## gas-phase dissociative ionization e⁻ + Cl2 → Cl⁺ + Cl + 2 e⁻, parent molecule: chlorine
ωB97M-V//ωB97X-D3(BJ) results
thermodynamic energy threshold E_thr at 0 K: 15.48 eV

## bare Co(0001) slab, reacted MoCl5 (split into Cl4Mo (on Co) and Cl (on Co)), coverage 1.19 × 10¹⁴ cm⁻²
r2SCAN on r2SCAN+rVV10 geometries results
remark: other products may be lower
work function after adsorption: 5.04 eV

## gas-phase dissociative electron attachment e⁻ + Pt(MeCp)Me3 → PtMe3⁻ + MeCp
PBE0-D3(BJ)//ωB97X-D3(BJ) results
remark: not checked against measurements
thermodynamic energy threshold E_thr at 0 K: 1.29 eV

## amorphous Si3N4 with 4.3 NH2 and 4.3 NH per 100 Å² of surface, reaction N-[C4H8O]* + Ru(EtCp)2 → N-Ru(EtCp)* + [C4H8O]EtCp* (Ru(EtCp)2 = bis(ethylcyclopentadienyl)ruthenium) at a full inhibitor layer of butanal (bound by butanal → C4H8O*; 0.9 per nm²), 10 Pa gas pressure, 1.16 nm² cell
transition-state theory on ωB97M-V//r2SCAN+rVV10 results
remark: not checked against measurements; a structure isn't fully relaxed; from a constrained structure, not a true saddle; its edge-sharing tetrahedra may be unusually reactive; one patch of a glass that a learned potential made; the slab has a lower form; with estimated vibrations
base-10 logarithm of the unimolecular rate constant from the adsorbed state in s⁻¹ at 250 °C: -48.1

## CuAu-I ordered InGaAs2, v(Ga) defect, alternating In and Ga (001) planes (real alloy largely random), charge state -3
r2SCAN meta-GGA results
remark: such values missed their lab check, which had only other elements; one k-point can split like atoms by about 0.3 eV
mean initial-state In 3d binding energy shift of 4 atoms at 4.0 Å from the defect centre, relative to the pristine crystal: -0.70 eV
mean initial-state In 3d binding energy shift of 4 atoms at 4.1 Å from the defect centre, relative to the pristine crystal: -0.72 eV
mean initial-state Ga 2p binding energy shift of 4 atoms at 4.1 Å from the defect centre, relative to the pristine crystal: -0.80 eV

## beta-gallia, Nb(Ga) defect, q = +2, 6-fold coordinated Ga site, host Ga–O bond lengths 1.94–2.07 Å
r2SCAN meta-GGA results
remark: such values missed their lab check
mean initial-state O 1s binding energy shift of 2 atoms at 1.9 Å from the defect centre, relative to the pristine crystal: 1.83 eV
initial-state ΔE_B(O 1s), defective minus perfect crystal, for a single atom 2.0 Å from the defect centre (lower signed value of 2 site types there): 1.07 eV
O 1s BE(defective) − BE(pristine), initial state only, single atom, higher-valued of 2 kinds of site at 2.0 Å from the defect centre: 1.60 eV
mean initial-state O 1s binding energy shift of 2 atoms at 2.1 Å from the defect centre, relative to the pristine crystal: 1.03 eV
O 1s initial-state CLS (binding-energy scale, perfect-crystal reference) of one atom at a distance of 3.3 Å from the defect centre: 0.85 eV

## h-boron nitride, (v(N)–H(i)) defect complex, at the measured lattice, charge +1, spin 1/2, about Cs symmetry, nucleus: B with 3 N at 1.42 to 1.45 Å, 2.5 Å from the atom with the most spin
HSE06 hybrid DFT results
remark: this charge is never the stable one
e²qQ/h for ¹¹B: 3.73 MHz
EFG asymmetry (V_xx − V_yy)/V_zz: 0.24
integrated spin magnetization in the atom's Voronoi volume: 0.007 electrons
s-orbital spin population in the atom's PAW sphere: 0.005 electrons
net p-electron spin within the atom's projector augmented-wave sphere: 0.003 electrons

## A-lanthanum(III) oxide, (v(O)–H(i)) defect complex, S = 3/2 center in the -2 charge state, on the O sublattice, 4-fold coordinated by La at 2.39 Å on average, pseudo-C_3v
r2SCAN on HSE06 geometries results
remark: the ground state is unsure
net spin magnetization summed over all H sites: 0.31 electrons
net spin magnetization summed over all La sites: 1.76 electrons
net spin magnetization summed over all O sites: 0.94 electrons

## OH-covered wurtzite CoO(0001) (5.7 bridging OH/nm²) as a model for the native oxide on Co, MoCl5 adsorbed on a full inhibitor layer of butanethiol (bound by BuSH + OH* → C4H9S* + H2O; 5.7 per nm²), cell footprint 1.40 nm²
optB88-vdW//r2SCAN+rVV10 results
remark: not checked against measurements; this method nearly closes the oxide's gap
non-dissociative adsorption energy (negative if bound): -0.90 eV

## gaseous GeMe3I, name: iodotrimethylgermane
B2GP-PLYP-D3(BJ)//ωB97X-D3(BJ) results
remark: not checked against measurements; probably a little low, as the bonds to iodine come out too short
vertical detachment energy of the anion (weakly bound fragments): 3.30 eV

## water-induced Si–Ge bond scission in aqueous SiH2(OH)-GeH3 (a molecular model of SiGe), model with 3 extra explicit waters, reacting associatively in pure water
LC-ωPBE-D3(BJ)/SMD//B3LYP-D4 results
remark: this method missed its lab check; the change with temperature is unreliable; ωB97M-V's barriers for Ge and SiGe are far above those from measured etch rates
log10(k_Eyring/s⁻¹) per bond at 80 °C in pure water: -3.4
log10(k_Eyring/s⁻¹) per bond at 160 °C in pure water: -2.0

## antipolar orthorhombic Pbca Hf0.5Zr0.5O2 with a titanium cation fraction of 9.38%, cell and ions relaxed to zero stress, single Zr15Hf14Ti3O64 SQS cell
DFT-LDA results
remark: not checked against measurements
calculated E_g (counting any defect levels): 3.02 eV